Rh2CuGa in P4/mmm was studied in r²SCAN, where its unscreened free-carrier plasma energy ħω_p equals 4.88 eV, its lowest principal unscreened plasma frequency equals 4.69 eV, its lowest plasmon frequency equals 16.01 eV, its localized surface plasmon resonance quality factor −ε_1/ε_2 at 633 nm equals 0.05, its solar-weighted absorptance of an optically thick sample equals 39 % and its VLT (10 nm film) equals 23 %. AuNiV₂ in #123 was studied in r²SCAN, where its unscreened free-carrier plasma energy ħω_p equals 3.67 eV, its lowest principal unscreened plasma frequency equals 3.48 eV, its lowest plasmon frequency equals 12.78 eV, its solar-weighted absorptance of an optically thick sample equals 39 %, its VLT (10 nm film) equals 16 % and its width of the hyperbolic frequency range equals 0.00 eV. OsY₂B₆ in #55 was studied in r²SCAN, where its unscreened free-carrier plasma energy ħω_p equals 1.59 eV, its lowest principal unscreened plasma frequency equals 1.20 eV, its lowest plasmon frequency equals 20.24 eV, its solar-weighted absorptance of an optically thick sample equals 56 %, its VLT (10 nm film) equals 26 % and its width of the hyperbolic frequency range equals 0.00 eV. Within r²SCAN, GaPt₇Ca₂P₃ in #119 is found to have an unscreened free-carrier plasma energy ħω_p of 2.39 eV, a lowest principal unscreened plasma frequency of 0.85 eV, a lowest plasmon frequency of 15.91 eV, a localized surface plasmon resonance quality factor −ε_1/ε_2 at 633 nm of 0.07, a solar-weighted absorptance of an optically thick sample of 45 % and a VLT (10 nm film) of 24 %. Within r²SCAN, Y5Au4In in P4/mmm is found to have an unscreened free-carrier plasma energy ħω_p of 4.52 eV, a lowest principal unscreened plasma frequency of 4.01 eV, a lowest plasmon frequency of 11.08 eV, a localized surface plasmon resonance quality factor −ε_1/ε_2 at 633 nm of 0.24, a solar-weighted absorptance of an optically thick sample of 42 % and a VLT (10 nm film) of 39 %. Within r²SCAN, Zr₅C₃As₂ in #166 is found to have an unscreened free-carrier plasma energy ħω_p of 3.98 eV, a lowest principal unscreened plasma frequency of 1.88 eV, a lowest plasmon frequency of 19.49 eV, a solar-weighted absorptance of an optically thick sample of 52 %, a VLT (10 nm film) of 25 % and a width of the hyperbolic frequency range of 0.37 eV. Within r2SCAN+rVV10, La₃PSe₂ in #71 is found to have an unscreened free-carrier plasma energy ħω_p of 4.48 eV, a lowest principal unscreened plasma frequency of 3.97 eV, a lowest plasmon frequency of 1.72 eV, a width of the transparent region above the plasmon frequency of 0.07 eV, a solar-weighted absorptance of an optically thick sample of 54 % and a VLT (10 nm film) of 78 %. Within r²SCAN, Al₃Er₂Si₂ in #12 is found to have an unscreened free-carrier plasma energy ħω_p of 4.43 eV, a lowest principal unscreened plasma frequency of 3.97 eV, a lowest plasmon frequency of 15.89 eV, a solar-weighted absorptance of an optically thick sample of 41 %, a VLT (10 nm film) of 15 % and a width of the hyperbolic frequency range of 0.00 eV. Ga₃AuCa in #107 was studied in r²SCAN, where its unscreened free-carrier plasma energy ħω_p equals 6.04 eV, its lowest principal unscreened plasma frequency equals 5.82 eV, its lowest plasmon frequency equals 13.04 eV, its localized surface plasmon resonance quality factor −ε_1/ε_2 at 633 nm equals 0.19, its solar-weighted absorptance of an optically thick sample equals 38 % and its VLT (10 nm film) equals 21 %. Within r²SCAN, SrZnIn2 in Cmcm is found to have an unscreened free-carrier plasma energy ħω_p of 4.41 eV, a lowest principal unscreened plasma frequency of 4.24 eV, a lowest plasmon frequency of 10.87 eV, a localized surface plasmon resonance quality factor −ε_1/ε_2 at 633 nm of 0.04, a solar-weighted absorptance of an optically thick sample of 38 % and a VLT (10 nm film) of 16 %. PtMn₄Nb in #216 was studied in r²SCAN, where its unscreened free-carrier plasma energy ħω_p equals 2.20 eV, its lowest plasmon frequency equals 10.91 eV, its localized surface plasmon resonance quality factor −ε_1/ε_2 at 633 nm equals 0.01, its solar-weighted absorptance of an optically thick sample equals 39 %, its VLT (10 nm film) equals 15 % and its average interband ε₂ between 800 and 2500 nm equals 47. Y₄B₃C₄ in #2 was studied in r²SCAN, where its unscreened free-carrier plasma energy ħω_p equals 3.17 eV, its lowest principal unscreened plasma frequency equals 1.94 eV, its lowest plasmon frequency equals 16.98 eV, its solar-weighted absorptance of an optically thick sample equals 62 %, its VLT (10 nm film) equals 43 % and its width of the hyperbolic frequency range equals 0.31 eV. GaAu₄Cu₃ in #65 was studied in r²SCAN, where its unscreened free-carrier plasma energy ħω_p equals 6.20 eV, its lowest principal unscreened plasma frequency equals 5.40 eV, its localized surface plasmon resonance quality factor −ε_1/ε_2 at 633 nm equals 0.91, its solar-weighted absorptance of an optically thick sample equals 26 %, its VLT (10 nm film) equals 29 % and its width of the hyperbolic frequency range equals 0.00 eV. ZnAu₃Mg₄Sr₂ in #115 was studied in r²SCAN, where its unscreened free-carrier plasma energy ħω_p equals 4.75 eV, its lowest principal unscreened plasma frequency equals 3.68 eV, its lowest plasmon frequency equals 8.29 eV, its localized surface plasmon resonance quality factor −ε_1/ε_2 at 633 nm equals 1.2, its solar-weighted absorptance of an optically thick sample equals 22 % and its VLT (10 nm film) equals 36 %. Within r²SCAN, GaSc₂N in #166 is found to have an unscreened free-carrier plasma energy ħω_p of 4.58 eV, a lowest principal unscreened plasma frequency of 3.56 eV, a lowest plasmon frequency of 13.73 eV, a solar-weighted absorptance of an optically thick sample of 51 %, a VLT (10 nm film) of 32 % and a width of the hyperbolic frequency range of 0.00 eV. Zn₃Mg₂Ba₂ in #12 was studied in r²SCAN, where its unscreened free-carrier plasma energy ħω_p equals 3.46 eV, its lowest principal unscreened plasma frequency equals 3.02 eV, its lowest plasmon frequency equals 9.47 eV, its localized surface plasmon resonance quality factor −ε_1/ε_2 at 633 nm equals 0.47, its solar-weighted absorptance of an optically thick sample equals 34 % and its VLT (10 nm film) equals 25 %. CaPd2Ag10 in Fmmm was studied in r²SCAN, where its unscreened free-carrier plasma energy ħω_p equals 5.74 eV, its lowest principal unscreened plasma frequency equals 5.64 eV, its lowest plasmon frequency equals 7.18 eV, its localized surface plasmon resonance quality factor −ε_1/ε_2 at 633 nm equals 1.5, its solar-weighted absorptance of an optically thick sample equals 25 % and its VLT (10 nm film) equals 45 %. Within r²SCAN, Ni₄Y₂GeAs₃ in #115 is found to have an unscreened free-carrier plasma energy ħω_p of 3.77 eV, a lowest principal unscreened plasma frequency of 2.93 eV, a lowest plasmon frequency of 17.92 eV, a solar-weighted absorptance of an optically thick sample of 45 %, a VLT (10 nm film) of 29 % and a width of the hyperbolic frequency range of 0.00 eV. Sn₃Ni₂La₂ in #63 was studied in r²SCAN, where its unscreened free-carrier plasma energy ħω_p equals 2.11 eV, its lowest principal unscreened plasma frequency equals 1.75 eV, its lowest plasmon frequency equals 13.53 eV, its solar-weighted absorptance of an optically thick sample equals 48 %, its VLT (10 nm film) equals 27 % and its width of the hyperbolic frequency range equals 0.00 eV. ZnLa₂Ge₃ in #25 was studied in r²SCAN, where its unscreened free-carrier plasma energy ħω_p equals 3.25 eV, its lowest principal unscreened plasma frequency equals 2.49 eV, its lowest plasmon frequency equals 13.52 eV, its localized surface plasmon resonance quality factor −ε_1/ε_2 at 633 nm equals 0.00, its solar-weighted absorptance of an optically thick sample equals 44 % and its VLT (10 nm film) equals 29 %. BaLaIn6 in Pmm2 was studied in r²SCAN, where its unscreened free-carrier plasma energy ħω_p equals 3.58 eV, its lowest principal unscreened plasma frequency equals 2.41 eV, its lowest plasmon frequency equals 10.83 eV, its localized surface plasmon resonance quality factor −ε_1/ε_2 at 633 nm equals 0.24, its solar-weighted absorptance of an optically thick sample equals 35 % and its VLT (10 nm film) equals 20 %. Within r2SCAN+rVV10, PdAg₃Br₆Cl₂ in #12 is found to have an unscreened free-carrier plasma energy ħω_p of 1.42 eV, a lowest principal unscreened plasma frequency of 0.93 eV, a lowest plasmon frequency of 17.61 eV, a solar-weighted absorptance of an optically thick sample of 69 %, a VLT (10 nm film) of 69 % and a width of the hyperbolic frequency range of 0.06 eV. Within r²SCAN, SnLaGe in #63 is found to have an unscreened free-carrier plasma energy ħω_p of 4.06 eV, a lowest principal unscreened plasma frequency of 1.47 eV, a lowest plasmon frequency of 13.21 eV, a solar-weighted absorptance of an optically thick sample of 46 %, a VLT (10 nm film) of 32 % and a width of the hyperbolic frequency range of 0.00 eV. Within r²SCAN, ZnTi₃C in #12 is found to have an unscreened free-carrier plasma energy ħω_p of 2.11 eV, a lowest principal unscreened plasma frequency of 1.79 eV, a lowest plasmon frequency of 16.42 eV, a solar-weighted absorptance of an optically thick sample of 47 %, a VLT (10 nm film) of 26 % and a width of the hyperbolic frequency range of 0.00 eV. Within r²SCAN, In₃Cu₂NiZr₂Hf in #38 is found to have an unscreened free-carrier plasma energy ħω_p of 2.40 eV, a lowest principal unscreened plasma frequency of 1.79 eV, a lowest plasmon frequency of 14.08 eV, a solar-weighted absorptance of an optically thick sample of 45 %, a VLT (10 nm film) of 22 % and a width of the hyperbolic frequency range of 0.00 eV. Within r²SCAN, Sn₂In₆Ca in #164 is found to have an unscreened free-carrier plasma energy ħω_p of 5.83 eV, a lowest principal unscreened plasma frequency of 3.76 eV, a lowest plasmon frequency of 11.65 eV, a localized surface plasmon resonance quality factor −ε_1/ε_2 at 633 nm of 1.5, a solar-weighted absorptance of an optically thick sample of 17 % and a VLT (10 nm film) of 14 %. Within r²SCAN, NiSc₂ in #62 is found to have an unscreened free-carrier plasma energy ħω_p of 2.43 eV, a lowest principal unscreened plasma frequency of 1.76 eV, a lowest plasmon frequency of 13.16 eV, a solar-weighted absorptance of an optically thick sample of 47 %, a VLT (10 nm film) of 27 % and a width of the hyperbolic frequency range of 0.00 eV. RuZrHf₂ in #123 was studied in r²SCAN, where its unscreened free-carrier plasma energy ħω_p equals 4.72 eV, its lowest principal unscreened plasma frequency equals 3.97 eV, its lowest plasmon frequency equals 13.35 eV, its solar-weighted absorptance of an optically thick sample equals 42 %, its VLT (10 nm film) equals 23 % and its width of the hyperbolic frequency range equals 0.00 eV. Within r²SCAN, SrZn2In2 in I4/mmm is found to have an unscreened free-carrier plasma energy ħω_p of 5.86 eV, a lowest principal unscreened plasma frequency of 5.71 eV, a lowest plasmon frequency of 11.07 eV, a localized surface plasmon resonance quality factor −ε_1/ε_2 at 633 nm of 0.13, a solar-weighted absorptance of an optically thick sample of 37 % and a VLT (10 nm film) of 23 %. Ag₂CuPt₃ in #164 was studied in r²SCAN, where its unscreened free-carrier plasma energy ħω_p equals 6.98 eV, its lowest principal unscreened plasma frequency equals 5.13 eV, its lowest plasmon frequency equals 22.36 eV, its localized surface plasmon resonance quality factor −ε_1/ε_2 at 633 nm equals 0.62, its solar-weighted absorptance of an optically thick sample equals 30 % and its VLT (10 nm film) equals 28 %. Within r²SCAN, AgIrSr₂N in #123 is found to have an unscreened free-carrier plasma energy ħω_p of 4.69 eV, a lowest principal unscreened plasma frequency of 3.22 eV, a lowest plasmon frequency of 8.64 eV, a localized surface plasmon resonance quality factor −ε_1/ε_2 at 633 nm of 0.44, a solar-weighted absorptance of an optically thick sample of 47 % and a VLT (10 nm film) of 43 %. Within r2SCAN+rVV10, Cu₂NiCa₈ in #12 is found to have an unscreened free-carrier plasma energy ħω_p of 2.63 eV, a lowest principal unscreened plasma frequency of 2.21 eV, a lowest plasmon frequency of 5.05 eV, a localized surface plasmon resonance quality factor −ε_1/ε_2 at 633 nm of 1.3, a solar-weighted absorptance of an optically thick sample of 29 % and a VLT (10 nm film) of 54 %.